Re6Co6Si (space group R-3m) by r²SCAN => mismatch between the occupied Co d states and those of Pd 0.15 eV
MgCo6Ge6 (space group P6/mmm, No. 191) by r²SCAN => mismatch between the occupied Co d states and those of Pd 0.58 eV